Computed values

amorphous SiO2 with 4.1 OH per nm², reaction O-[C3H9Si]* + Ru(EtCp)(dmpd) → O-Ru(EtCp)* + [C3H9Si]dmpd (Ru(EtCp)(dmpd) = (2,4-dimethylpentadienyl)(ethylcyclopentadienyl)ruthenium) at a full inhibitor layer of (dimethylamino)trimethylsilane (bound by SiMe3(NMe2) + H* → SiC3H9* + C2H7N; 2.8 per nm²), less one molecule per cell,, 1.45 nm² cell, gas at 10 Pa / transition-state theory on r2SCAN+rVV10 (remark: not checked against measurements; a higher saddle may lie on the way; from a constrained structure, not a true saddle; one patch of a glass that a learned potential made; the slab has a lower form; with estimated vibrations) / log10 of the prefactor of the reaction from the adsorbed state in s⁻¹ at 250 °C: 12.9 / decadic logarithm of the rate coefficient in s⁻¹ for reaction out of the adsorbed state at 250 °C: -13.5
amorphous HfO2 with 6.7 OH per nm², reaction HfCl4 → HfCl3* + Cl* at a full inhibitor layer of benzoic acid (bound by PhCOOH + OH* → C7H5O2* + H2O; 5.0 per nm²), less one molecule per cell,, 1.19 nm² cell / HSE06-D3(BJ)//r2SCAN+rVV10 (remark: not checked against measurements; one patch of a glass that a learned potential made) / ΔE<sub>rxn</sub> (separated reactants → adsorbed products): -0.88 eV
clean Mo(110), reaction MoO2Cl2 → MoO2Cl2* (between the inhibitors) at a full inhibitor layer of octylphosphonic acid (bound by OctPO3H2 → PC8H18O3* + ½ H2; 5.9 per nm²), less one molecule per cell,, 1.54 nm² surface unit cell, gas-phase pressure of 10 Pa / transition-state theory on optB88-vdW//r2SCAN+rVV10 (remark: not checked against measurements; a product has no bond to the surface, and might desorb; from a constrained structure, not a true saddle; other bonds change too; the reference layer relaxed to a lower form; the top may be a constrained point on the way into the layer; with estimated vibrations) / common logarithm of the rate coefficient for the reverse process (per second) at 400 °C: -8.5
Si-OH/Ge-H-terminated Si<sub>0.5</sub>Ge<sub>0.5</sub>(100), every dimer having OH on its Si and H on its Ge, on alternate sides of the row, full inhibitor layer of butanethiol (bound by BuSH → C4H9S* + H*, opening a bond of the surface), grafting density 1.6 molecules/nm², 1.22 nm² simulation cell / r2SCAN+rVV10 (remark: one more molecule would fit; this layer may not form) / ⟨d(S–Si)⟩ for bonds to the surface: 2.13 Å / Bader charge of the largest adsorbed moiety of a molecule, averaged over the molecules: -0.69 e / change in surface dipole moment per simulation cell from the uninhibited surface (positive when its positive end faces outward): 0.16 e Å
bare TiN(100) slab, Mo(CO)6 adsorbed on a full inhibitor layer of butylphosphonic acid (bound by BuPO3H2 → PC4H10O3* + ½ H2; 5.6 per nm²), 1.78 nm² surface unit cell, gas-phase pressure of 10 Pa / transition-state theory on rev-vdW-DF2//r2SCAN+rVV10 (remark: not checked against measurements; with estimated vibrations) / log10 of the equilibrium fractional coverage by the intact molecule at 250 °C, ignoring reactions: -11.1
bare W(110), reaction Hf(NMe2)4 → C8H23HfN4* + H* (by C-H scission; Hf(NMe2)4 = tetrakis(dimethylamido)hafnium) at a full inhibitor layer of pinacolborane (bound by HBpin → BC6H12O2* + ½ H2; 2.7 per nm²), 1.48 nm² cell / optB88-vdW//r2SCAN+rVV10 (remark: not checked against measurements) / TS energy relative to separated reactants: 1.35 eV / energy barrier with respect to the adsorbed state: 2.32 eV / increase in TS energy caused by the inhibitor, relative to the uninhibited surface, each at its best site: 4.27 eV
clean Rh(111), full inhibitor layer of butanethiol (bound by BuSH → C4H9S* + ½ H2), grafting density 7.0 molecules/nm², 0.99 nm² simulation cell / r2SCAN+rVV10 / widest opening diameter with the most weakly bound molecule removed: 2.2 Å / van der Waals surface coverage: 1 / diameter of the widest gap between adsorbed molecules: 0.1 Å / average adsorbate height above the surface (to the top atom of each molecule): 8.0 Å
Co(0001) with 1 ML of H in fcc hollow sites, reaction MoO2Cl2 → MoO2Cl* + Cl*, 0.84 nm² surface unit cell, gas-phase pressure of 10 Pa / transition-state theory on rev-vdW-DF2//r2SCAN+rVV10 (remark: this method missed its lab check on sticking probabilities; an unconfirmed saddle; another reaction may be faster; with estimated vibrations) / Arrhenius activation energy of the reaction from the adsorbed state at 250 °C: 1.51 eV / decadic logarithm of the rate coefficient in s⁻¹ for reaction out of the adsorbed state at 250 °C: -1.6 / common logarithm of the rate coefficient for the reverse process (per second) at 250 °C: 11.4 / log10 of the one-way (forward) rate per site in s⁻¹ at 250 °C, with no reverse reaction: -11.0
clean Cu(111), reaction HfCp(NMe2)3 → Hf(C5H5)(NMe2)2* + NMe2* (HfCp(NMe2)3 = (cyclopentadienyl)tris(dimethylamido)hafnium) at a full inhibitor layer of isopropanol (bound by iPrOH → C3H7O* + ½ H2; 3.4 per nm²), less one molecule per cell,, A = 1.48 nm² per cell / optB88-vdW//r2SCAN+rVV10 (remark: not checked against measurements; the inhibitors move aside, over an unknown barrier) / ΔE<sub>rxn</sub> (separated reactants → adsorbed products): 0.88 eV
bare Ru(0001), reaction C8H17S* → C8H17* + S* at a full inhibitor layer of 1-octanethiol (bound by OctSH → C8H17S* + ½ H2; 5.7 per nm²), 1.57 nm² cell / rev-vdW-DF2//r2SCAN+rVV10 (remark: r2SCAN+rVV10 missed its lab check on layers' densities and losses) / activation energy: 0.69 eV
non-crystalline Al<sub>2</sub>O<sub>3</sub> with 7.2 surface OH groups per square nanometer, reaction SiMe2Cl2 → SiMe2Cl* + Cl* (with one of the surface's OH pulled off it and onto the Si in the product's settled form, so that the unit has no bond to the surface; SiMe2Cl2 = dichlorodimethylsilane), A = 1.11 nm² per cell / HSE06-D3(BJ)//r2SCAN+rVV10 (remark: not checked against measurements; a product has no bond to the surface, and might desorb; one patch of a glass that a learned potential made; the slab has a lower form) / annealed-surface reaction energy, separated reactants to adsorbed products: -1.48 eV
wurtzite CoO(0001) with 5.7 bridging OH per nm² (a model of cobalt's native oxide), carrying the product of Ru(EtCp)2 → C14H17Ru* + H* (by C-H scission, and then H2O leaves to the gas, taking the surface's OH with it), reaction Ru(EtCp)(C7H8)* + H2 → RuH(C7H8)* + EtCpH, 1.40 nm² cell, gas at 10 Pa / transition-state theory on r2SCAN+rVV10 (remark: not checked against measurements; a higher saddle may lie on the way; a lower path may exist; a spin crossing wasn't calculated; other bonds change too; the precursor's own reaction is doubtful) / log10 of the site-normalised net rate (s⁻¹) at 150 °C, parallel reactions not considered: -19.4 / log10 of the site-normalised net rate (s⁻¹) at 250 °C, parallel reactions not considered: -14.1 / log10 of the site-normalised net rate (s⁻¹) at 350 °C, parallel reactions not considered: -10.6 / log10 of the site-normalised net rate (s⁻¹) at 450 °C, parallel reactions not considered: -8.2